trigonal Tl6AsPO8 [#143] was studied in LDA, where its direction-averaged hole mass m_h (harmonic mean) equals 1.276 m_e. LiZn2GaO4 [I-42m] was studied in PBEsol+SOC, where its direction-averaged hole mass m_h (harmonic mean) equals 0.889 m_e. Within MS2, cubic Ba2YAsO6 [#225] (remark: doubtful) is found to have a direction-averaged hole mass m_h (harmonic mean) of 1.437 m_e. Within TASK, Li2GeO3 [Cc] (remark: doubtful) is found to have a direction-averaged hole mass m_h (harmonic mean) of 7.159 m_e.